First-principles data

[HSE06+D3(BJ)] Nb2 Re1 S8 Zr1 (space group P3m1, trigonal), (0001) biaxial strain, ε = -1.6% (remark: doubtful): volume = 18 Å³/atom